Computed values

According to SevenNet-l3i5+D3(BJ) (machine-learned potential), GaH4Rb in F-43m, #216 (-0.5% equibiaxial strain in (111)) has an E_strained − E_unstrained of 0.067 meV atom⁻¹ and a direction-averaged in-plane stress σ_ip (positive for tension) of -0.135 GPa.